First-principles data

PBEsol Born charges gives the cell's unreacted O-H bonds (1, held in place) around the step O-H* + MoOCl4 → O-MoOCl3* + HCl on OH-terminated α-cristobalite SiO2(101) with 4.9 single Si-OH groups per nm² (1.6 nm² cell) (remark: not checked against measurements; the product may have lower forms; rough, from few k-points) a summed infrared intensity of their stretches (after the step, field normal to the surface) of 2 km/mol.
PBEsol Born charges predicts that the cell's unreacted Si-H bonds (6, held in place) around the step Si-H* + MoO2Cl2 → Si-MoO2Cl* + HCl on hydrogen-terminated silicon (100)-(2×1) with one hydrogen atom at each end of every dimer (1.2 nm² cell) (remark: not checked against measurements; the product may have lower forms; rough, from few k-points) has a summed infrared intensity of their stretches (after the step, field normal to the surface) of 34 km/mol.